DFT results

1. amorphous InGaZnO4 (cooled at 270 K/ps), O atom (bonded to 2 Ga and 1 Zn; 3.70 Å from the defect) at interstitial H (charge -1; as H on metal; nearest metals Zn at 1.7 Å, In at 2.0 Å, Zn at 2.1 Å, Ga at 2.7 Å and Ga at 3.4 Å): r2SCAN (remark: not checked against measurements; a learned potential made the glass; usually not the lowest form at this charge; without the cell's charged background, about 0.2 eV higher per unit of positive charge; with the core hole its sign may differ) O 1s binding energy shift in the initial-state approximation, relative to the O mean in the pristine film 0.20 eV, O 1s BE shift (initial state only, same atom, defective minus pristine) 0.00 eV
2. amorphous SiO₂ after drying, with exposed, strained Si and a free OH coverage of 1.4 per nm², (tert-butyl)phosphine adsorbed, in-plane cell area 1.45 nm²: transition-state theory on ωB97M-V//r2SCAN+rVV10 (remark: not checked against measurements; one patch of a glass that a learned potential made; the slab has a lower form) Arrhenius parameter E_a of molecular desorption at 250 °C 1.07 eV, log10[k_des,mol (s⁻¹)] at 150 °C 4.7, log10[k_des,mol (s⁻¹)] at 250 °C 7.2, log10[k_des,mol (s⁻¹)] at 350 °C 8.8, log10[k_des,mol (s⁻¹)] at 450 °C 9.9